amorphous Si44Al32La24 oxide | a learned potential | density 3.526 g cm⁻³ | atom density 70.58 atoms/nm³ | mean cation coordination number 4.807
amorphous Ta31Y30Hf20Si19 oxide | r2SCAN+rVV10 (remark: a learned potential made the glass) | density 6.410 g cm⁻³ | tensile modulus 89.2 GPa | mean cation coordination number 5.77 | mean bond length 2.074 Å | ΔEf -3.40 eV per atom
glassy SnO₂-Al₂O₃-WO₃ (21.3 mol% WO₃ and 12.4 mol% Al₂O₃, balance SnO₂) | r2SCAN+rVV10 (remark: a learned potential made the glass) | density 6.030 g cm⁻³ | tensile modulus 107 GPa | mean cation coordination number 5.47 | mean bond length 1.976 Å | ΔEf -2.10 eV per atom
glassy Ta₂O₅-HfO₂-TiO₂-ZrO₂ (30.7 mol% Ta₂O₅, 15.7 mol% TiO₂ and 14.4 mol% ZrO₂, balance HfO₂) | r2SCAN+rVV10 (remark: a learned potential made the glass) | density 7.415 g cm⁻³ | tensile modulus 106 GPa | mean cation coordination number 5.96 | mean bond length 2.030 Å | ΔEf -3.31 eV per atom
amorphous As23Ge14S40Se23 | r2SCAN+rVV10 (remark: a learned potential made the glass) | density 3.409 g cm⁻³ | tensile modulus 14.5 GPa | mean coordination number (MCN) 2.51 | mean bond length 2.312 Å | ΔEf -0.150 eV per atom
glassy As₃₇Ge₁₃Sb₈Te₄₂ | r2SCAN+rVV10 (remark: a learned potential made the glass) | density 5.384 g cm⁻³ | tensile modulus 23.7 GPa | mean coordination number (MCN) 2.77 | mean bond length 2.640 Å | ΔEf 0.0771 eV per atom
glassy Hf₀.₆₄Si₀.₃₆OxNy (N/(N+O) = 0.44) | r2SCAN+rVV10 (remark: a learned potential made the glass) | density 7.650 g cm⁻³ | tensile modulus 156 GPa | mean cation coordination number 5.27 | mean bond length 2.021 Å | ΔEf -2.53 eV per atom
melt-quenched amorphous Fe₀.₄Co₀.₃Zr₀.₂Cr₀.₁ | r²SCAN (remark: a learned potential made the glass) | density 7.613 g cm⁻³ | mean coordination number (MCN) 12.5 | mean bond length 2.700 Å | ΔEf 0.0567 eV per atom
amorphous Sn80Zn14In6 oxide | r2SCAN+rVV10 (remark: a learned potential made the glass) | density 6.594 g cm⁻³ | tensile modulus 121 GPa | mean cation coordination number 5.75 | mean bond length 2.068 Å | ΔEf -1.73 eV per atom
amorphous As19Te81 | a learned potential | density 5.685 g cm⁻³ | atom density 29.12 atoms/nm³ | average CN 2.562
glassy ZnO-Ga₂O₃-SnO₂ (25 mol% Ga₂O₃ and 21.2 mol% SnO₂, balance ZnO) | r2SCAN+rVV10 (remark: a learned potential made the glass) | density 5.555 g cm⁻³ | tensile modulus 104 GPa | mean cation coordination number 4.59 | mean bond length 1.964 Å | ΔEf -1.78 eV per atom
glassy B₂O₃-SiO₂-ZrO₂ (28.2 mol% B₂O₃ and 17.9 mol% ZrO₂, balance SiO₂) | r2SCAN+rVV10 (remark: a learned potential made the glass) | density 2.563 g cm⁻³ | tensile modulus 47.4 GPa | mean cation coordination number 3.77 | mean bond length 1.613 Å | ΔEf -2.87 eV per atom